Calculated properties

At the DFT-r2SCAN level, VTiSi (#129) (uniaxially strained by -1% along [100]) shows a density of states within about 0.2 eV of the Fermi level of 0.508 states/eV per atom, an energy relative to the unstrained cell of -0.224 meV/atom and a uniaxial stress, positive in tension of 0.454 GPa.